Computed values

[HSE06] Cu2AlGaO4 (copper aluminum gallium oxide) (space group P2/c), (2+2) SL: mean distance from Ga to its 6 nearest neighbours = 1.983 Å, mean distance from Al to its 6 nearest neighbours = 1.918 Å